Compound & Space group & System & Theory & Remark & Result \\
\hline
ScAl & Pm-3m & free-standing (111) nanofilm (thickness 3.02 nm), 31 atomic layers, both faces Al-terminated, 300 K, current along [10-1] & RPBE on rescaled r2SCAN geometries & not checked against measurements & ballistic conductance per width (Fermi level shifted by -0.2 eV) 10.5 G₀/nm; ballistic conductance per width (Fermi level shifted by -0.1 eV) 9.89 G₀/nm; ballistic conductance per width (Fermi level shifted by +0.1 eV) 10.8 G₀/nm; ballistic conductance per width (Fermi level shifted by +0.2 eV) 12.2 G₀/nm \\
β-Si3N4(0001) with respective NH2 and NH surface densities of 6.0 and 6.0 nm⁻² & - & reaction N-Al(NH2)(OiPr)* + NH3 → N-Al(NH2)2* + iPrOH (co-reactant's ligand exchange; following N-H* + AlMe2(OiPr) → N-AlMe(OiPr)* + CH4 and then N-AlMe(OiPr)* + NH3 → N-Al(NH2)(OiPr)* + CH4; the grafted Al is bonded to one N and two NH2 of the surface), 1.50 nm² cell & HSE06-D3(BJ)//r2SCAN+rVV10 with a ωB97M-V cluster correction & not checked against measurements & reaction energy (from the separated reactants to the separated products) 1.02 eV; reaction energy (from the separated reactants to the adsorbed products, before desorption) 0.35 eV; desorption energy of the gaseous product 0.67 eV \\
Si(100)-(2×1), with one H on each dimer atom & - & C atom (in C5H3F6O2; bonded to 3 F and C; one of 2 alike) of reacted hexafluoroacetylacetone (enol) (turned into C5H3F6O2 (with H from the slab, on Si)), coverage 0.85 per nm² & PBEsol ΔSCF on r2SCAN+rVV10 geometries & not checked against measurements; other products may be lower & core-level C 1s binding-energy shift (relative to C bonded to 3 F and C in gaseous Hhfac, a mean over 2 such atoms) -1.94 eV \\
amorphous phase of In-Ga-Zn-O with 4:2:3 cation stoichiometry & - & O atom (neighbours Zn at 1.90 Å (which has 4 O), Zn at 1.95 Å (4 O), In at 2.20 Å (5 O), In at 2.32 Å (6 O); 2.52 Å from the defect) at an O vacancy with one H 3.4 Å away (charge -1; as H on metal; the missing O was bonded to 1 In, 1 Ga and 2 Zn; the metals nearest to the vacant site are In at 1.4 Å, In at 2.1 Å, In at 2.1 Å, Zn at 3.0 Å and Ga at 3.4 Å) & r2SCAN ΔSCF & not checked against measurements; a learned potential made the glass; metals trap two of the electrons, and in HSE06 such forms are almost never as stable as charge +1; without the cell's charged background, about 0.2 eV higher per unit of positive charge & core-level O 1s binding-energy shift (relative to its element's mean in the defect-free film) -0.63 eV \\
a-La2Si2O7 & - & reaction La-O + H2S → La-SH + H-O of one molecule with one La-O bond, at one 2.64 Å bond picked for a low transition state and for a low product, with the attacked La bonded to 9 O, and the leaving O to 3 La at angles of 95° and 138° to the bond & r2SCAN+rVV10 & this method missed its lab check on reaction energies; a learned potential made the glass; other bonds change too; the search is unsure in glasses with a metal; the attacked bond doesn't fully break & free energy of reaction (each gas at 1 bar, 25 °C) -0.60 eV; free energy of reaction (each gas at 1 bar, 400 °C) 0.01 eV; free energy of reaction (each gas at 1 bar, 900 °C) 0.76 eV \\
CH3CH2OH* → CH3CH2O* + H* on Ru(0001) precovered with 11.8 F/nm² & - & 1.02 nm² cell & RPBE//rev-vdW-DF2 & - & activation barrier from the adsorbed reactant 2.13 eV; reverse activation barrier from the separately adsorbed products 0.77 eV; energy of the transition state relative to the gas-phase reactant 1.56 eV; energy of the transition state less that on the clean surface, both relative to the gas 0.73 eV \\
interstitial H near the HfO2/Si(001) interface & - & 6.9 Å into the amorphous HfO2 from interface 2, the lower (001) face of Si against HfO2, bonded to 1 O at charge +1, bonded to 2 Hf at charge -1 & HSE06 & one site in one model & length of the H atom's shortest bond, to Hf (charge state -1) 1.877 Å \\
hydrogenated amorphous silicon carbide (SiC:H) with 42% H (modelled as Si40C44H60) & - & reaction Si-CH3 + H2S → Si-SH + CH4 of one molecule with one Si-CH3 bond, at one 1.89 Å bond picked as typical, with the attacked Si bonded to 4 C, and the leaving C to 3 H and 1 Si at angles of 111°, 111° and 112° to the bond & PBE0-D3(BJ) on r2SCAN+rVV10 geometries & not checked against measurements; the glass is a bond-switching model & energy of the molecule beside the bond before it reacts (relative to the free gas and the empty glass) 0.62 eV \\
ordered In0.25Al0.75As & P-43m & Al-site Pb (Pb_Al), an ordered alloy & r2SCAN & - & Bader charge of the Pb atom (defect charge +1) 0.63 e; Bader charge of the Pb atom (defect charge 0) 0.61 e; Bader charge of the Pb atom (defect charge -1) 0.61 e \\
H2O(ads) → OH(ads) + H(ads) on Al/Cu-terminated η2-CuAl(001) in the b < c < a axis setting & - & - & harmonic transition-state theory on r2SCAN+rVV10//rev-vdW-DF2 & the same calculation in rev-vdW-DF2 missed its lab check on barriers & log10 of the forward rate constant in s⁻¹ (200 °C) 7.7; log10 of the forward rate constant in s⁻¹ (300 °C) 8.5; log10 of the forward rate constant in s⁻¹ (400 °C) 9.1; log10 of the backward rate constant in s⁻¹ (300 °C, per site at unit coverages) 1.4; log10 of the reaction probability per collision from the gas (300 °C) -0.2 \\
calcium- and niobium-codoped wurtzite GaN, with 8.33% and 4.17% of cation sites occupied, respectively & - & stress-free, one quasi-random Ga42Ca4Nb2N48 cell & r2SCAN & not checked against measurements & electromechanical coupling kt² 2.7 % \\
amorphous phase of In-Ga-Zn-O with 3:1:2 cation stoichiometry & - & O atom (bonded to 2 In, 1 Ga and 1 Zn; 3.40 Å from the defect) at an O vacancy holding two H (charge +2; as one H on metal and a hydroxyl; the missing O was bonded to 4 In; nearest metals In at 2.1 Å, In at 2.3 Å, In at 2.3 Å, In at 2.6 Å and Ga at 3.5 Å) & r2SCAN & not checked against measurements; a learned potential made the glass; without the cell's charged background, about 0.2 eV higher per unit of positive charge; with the core hole its sign may differ & initial-state O 1s binding-energy shift (relative to its element's mean in the defect-free film) 0.39 eV; initial-state O 1s binding-energy shift (relative to the same atom without the defect) 0.27 eV \\
N dangling bond back-bonded to two Si with H added, near the interface of Si3N4 with the polar faces of GaN & - & 2.5 Å into the amorphous Si3N4 from interface 2, the N face, (000-1), of GaN against Si3N4 & r2SCAN & one site in one model; this method missed its lab check & N-H bond length (charge state 0) 1.020 Å; harmonic N-H stretch wavenumber (charge state 0) 3336 cm-1; anharmonic N-H stretch wavenumber (charge state 0) 3126 cm-1; harmonic N-D stretch wavenumber (charge state 0) 2437 cm-1; anharmonic N-D stretch wavenumber (charge state 0) 2326 cm-1 \\
SrZrO3/BaZrO3 superlattice (perovskite structure, (111) orientation) & - & 3 and 1 cation planes in turn, stress-free, space group P21 & r2SCAN+rVV10 & not checked against measurements & largest displacement of O from its ideal site 0.45 Å \\
fluorinated bixbyite Y2O3(111), with 9.3 F per nm² & - & recoil ejection of O from the surface, kick along the outward normal to the O atom, which has 3 O-Y bonds to the surface and lies 0.35 Å below the highest atom, 1.94 nm² cell at 0 K & r2SCAN+rVV10 on r2SCAN geometries & not checked against measurements & frozen-atom removal energy (to take neutral O far away with every atom frozen) 9.97 eV \\
third intermediate in the aqueous cleavage of the Si-N bond of SiF3-NHSiH3 (a cluster model of silicon nitride) by acid hydrolysis with H3O⁺ & - & 2 further explicit waters, etchant at 1 mol/L, associative path; at this point: adduct & B3LYP-D4/C-PCM & - & Si-N distance (bond to the leaving group) 1.904 Å \\